DFT results

* gallium arsenide in F-43m, Ni interstitial at the As core of the vacancy-type Frank partial, Burgers vector b = 1/3⟨111⟩, dislocation line ∥ ⟨110⟩, stacking fault plane (111), most stable core found, defect spacing along the line 16.0 Å: HSE06 on r2SCAN geometries (remark: not checked against measurements; includes the potential of a charged line, which depends on the cell) charge transition level ε(+2/+1) at the dislocation core, relative to the bulk VBM 0.34 eV, charge transition level ε(+1/-2) at the dislocation core, relative to the bulk VBM 1.01 eV
* GaP in F-43m, Zn on Ga's site at the Ga core of the Lomer edge dislocation, Burgers vector 1/2⟨110⟩, line along ⟨110⟩, glide plane (001), core structure: 5/7 ring, one defect per 15.4 Å of line: DFT-r2SCAN (remark: not checked against measurements; includes the potential of a charged line, which depends on the cell; the crystal between the cell's cores is strongly sheared) charge transition level ε(+1/-1) at the dislocation core, relative to the bulk VBM 0.46 eV